Mn-Ni-Sn compound MnNiSn [F-43m], (1 1 0) slab, film thickness 4.1 Å by DFT (PBEsol) => density of states within about 0.2 eV of the Fermi level 0.949 states/eV per atom, largest spin moment on one atom 3.602 μB
Mg4BC [P3m1] by rev-vdW-DF2 (remark: doubtful: it includes the strain energy of another functional's geometry) => formation energy 0.06 eV/atom